DFT results

With r2SCAN+rVV10, we obtain for a surface Ru atom (bonded to H and 9 Ru; level with the adsorbate-free surface's top heavy atom; one of 3 alike) beside the adsorbed product of the step H2O → OH* + H* (H2O dissociates at a bond to H) on clean Ru(0001) surface (areal coverage of 0.99 per square nanometer) (remark: the product may have lower forms) a bond length Ru-H of 1.91 Å, a shortest bond length Ru-Ru of 2.59 Å and a longest bond length Ru-Ru of 2.73 Å. Calculations on a gain peak (mostly the N-H stretch of hydrogen-bonded NH bonded to three Al) in the infrared difference spectrum (after less before, reacting groups only, field normal to the surface, 20 cm-1 line width) of the step N-H* + MoO2Cl2 → N-MoO2Cl* + HCl on AlN(10-10) surface with each top-layer Al capped by one NH2 and each top-layer N by one H (0.9 nm² surface cell) with r2SCAN+rVV10 (remark: the product may have lower forms) yield a harmonic wavenumber of 3202 cm-1. Calculations on a B–O defect pair (B_C–O_i) in 4H-silicon carbide (4H host, nearly Cs-symmetric S = 1/2 center at the carbon k site, net charge +2) with HSE06 yield a net spin on all the B atoms of 0.28 electrons, a net spin on all the C atoms of 0.35 electrons, a net spin on all the O atoms of 0.12 electrons and a net spin on all the Si atoms of 0.25 electrons. With a mean-field microkinetic model on optB88-vdW//rev-vdW-DF2 (worse than guessing on published processes), we obtain for the thermal ALD cycle W(CO)6 → purge → SiH3Cl → purge for WSi2 on Si-terminated WSi2(112) of the tetragonal phase (doses: 10 Pa for 2 s then 100 Pa for 10 s, with 5 s purges) (remark: this model missed its lab check; growth from the precursor alone may be false; the model has no sink for the precursor's carbon, so any that stays limits growth; some by-products' volatility is assumed; saturation is unsure, as dense layers rebuild the surface; unlimited, CVD-like growth from an endless supply of gas, off the film's composition, with solid WC favoured) a net Si growth per cycle (300 °C) of 1.1 atoms/nm² and a net W growth per cycle (300 °C) of 3.6 atoms/nm². With HSE06-D3(BJ)//r2SCAN+rVV10, we obtain for the reaction Ge2H6(g) → Ge2H5* + H* (dissociative adsorption) at the two atoms of one dimer (bare Ge and bare Ge) on otherwise H-terminated Si(001)-(2×1) (2.36 nm² supercell) (remark: r2SCAN+rVV10 missed its lab check on barriers) an activation barrier (from the adsorbed state) of 0.58 eV, a transition-state energy (relative to the separated reactants) of -0.13 eV, a reverse barrier of 2.17 eV and an overall barrier (largest rise from any state to a later one) of 0.58 eV. Calculations on a C atom (in C3H9HfO3; bonded to 3 H and O; one of 3 alike) of the adsorbed product of the step N-H* + Hf(OMe)4 → N-Hf(OMe)3* + MeOH on β-Si3N4(0001) with 6.0 NH2 and 6.0 NH per nm² (coverage 0.67 per nm²) with HSE06 ΔSCF on r2SCAN+rVV10 geometries (remark: not checked against measurements; the product may have lower forms) yield a core-level C 1s binding-energy shift (relative to C bonded to 3 H and O in gaseous Hf(OMe)4) of -2.02 eV. Calculations on MoF on F-precovered Mo(321) (5.4 F/nm²) (supercell area of 1.11 nm²) with optB88-vdW//rev-vdW-DF2 (remark: the same calculation in rev-vdW-DF2 missed its lab check on clean surfaces; the layer rearranges into a higher form than its reference, and a lower one may exist) yield a formation energy (against Mo(s), HF(g) and H2(g)) of -0.62 eV and a change in adsorption energy from the clean surface (positive if weaker) of 0.67 eV. With r2SCAN-D4/SMD//B3LYP-D4 with 12 explicit outer waters, we obtain for the formation of [Cu(NH3)4(H2O)]²⁺ from [Cu(NH3)3(H2O)2]²⁺ and NH3 in aqueous solution with release of H2O (remark: the same calculation in ωB97M-V/SMD missed its lab check; the method's mean absolute error on like measurements is 1.9 log units) a log10 of the binding constant at 25 °C of 1.9.